Calculated properties

cubic LiBC4N4 (P-43m), Ge substituting for B, substituted fraction x = 1/4 by r2SCAN+rVV10 => cell spin magnetic moment 1 Bohr magnetons, largest on-site spin moment 0.043 Bohr magnetons
rock-salt CdS, Ru substituting for Cd, substituted fraction x = 1/27 by r2SCAN+rVV10 (remark: doubtful) => cell spin magnetic moment 0.454 Bohr magnetons, largest on-site spin moment 0.306 Bohr magnetons
orthorhombic ordered MgSn0.5Ge0.5N2 (Pmn2_1), Au substituting for Mg, substituted fraction x = 1/8 by r2SCAN meta-GGA => cell spin magnetic moment 1 Bohr magnetons, largest on-site spin moment 0.272 Bohr magnetons
CaSeO3 (P21/c), P substituting for O (site 2 of 3), 1 in 24 by SOGGA => cell spin magnetic moment 1 Bohr magnetons, largest on-site spin moment 0.329 Bohr magnetons
Sr3CaO4 (Pm-3m), As substituting for O (next to 2 Ca and 4 Sr), 1 in 16 by optB86b-vdW => cell spin magnetic moment 0.997 Bohr magnetons, largest on-site spin moment 0.326 Bohr magnetons
trigonal AgPt2S3 (P-3m1), neutral Pt on the Ag site, 36-atom supercell by HSE12 => cell spin magnetic moment 3 Bohr magnetons, largest on-site spin moment 0.869 Bohr magnetons
trigonal Ag2Ni7 (P-31m), neutral vacant Ni site (next to 6 Ag and 6 Ni), 27-atom supercell by DFT-LDA (remark: doubtful) => cell spin magnetic moment 11.13 Bohr magnetons
D022 TiAl3 (I4/mmm), Mn substituting for Ti, 1 in 9 by r2SCAN meta-GGA (remark: doubtful) => cell spin magnetic moment 2.895 Bohr magnetons
B4 MgSe, Ir substituting for Mg, with 2.78% iridium by r2SCAN meta-GGA => cell spin magnetic moment 3 Bohr magnetons, largest on-site spin moment 1.737 Bohr magnetons
La2CN3Cl (Cmmm), Se substituting for Cl, 1 in 4 by r2SCAN meta-GGA (remark: doubtful) => cell spin magnetic moment 1 Bohr magnetons, largest on-site spin moment 0.265 Bohr magnetons
monoclinic ordered Mg0.125Zn0.875O (C2), neutral vacant Zn site (site 2 of 4), 32-atom supercell by GGA-PBEsol (remark: doubtful: the moment doesn't fit the electron count, so bands are partly filled on this k-mesh) => cell spin magnetic moment 1.595 Bohr magnetons, largest on-site spin moment 0.235 Bohr magnetons
NiV2O6 (Amm2), N substituting for O (2-fold site), 16.7% N by r2SCAN+rVV10 => cell spin magnetic moment 3 Bohr magnetons, largest on-site spin moment 1.755 Bohr magnetons